When ordered Cd0.75Zn0.25Se (Pm, monoclinic) is calculated with HSE06@PBE, the theoretical lowest direct bandgap is 1.501 eV.